Computed values

r2SCAN gives Zr$_{2}$CoSi$_{2}$ (space group C2/m) a computed band-gap energy of 0.00 eV. r2SCAN predicts that BaSr4O5 (space group C2/m) has an elastic constant C$_{11}$ of 155 GPa, an elastic constant C$_{12}$ of 56.2 GPa, an elastic constant C$_{13}$ of 54.0 GPa, an elastic constant C$_{22}$ of 158 GPa, an elastic constant C$_{23}$ of 50.1 GPa and an elastic constant C$_{33}$ of 160 GPa. r2SCAN predicts that NiPdCu$_{2}$ (space group P4/mmm) has an enthalpy of formation of 0.00 eV atom⁻¹. r2SCAN gives Na5AlO4 (space group Pmmn) an electron effective mass m$_{n}$* (density of states) of 0.42 mₑ, an effective density of states for electrons at T = 300 K of 6.9e+18 cm^-3, an energy separation between the two lowest conduction bands of 2.49 eV, an effective mass of a hole (m*$_{h}$) of 7.6 mₑ, a hole density-of-states effective mass of 7.6 mₑ and an effective density of states in the valence band at 300 K of 5.2e+20 cm^-3.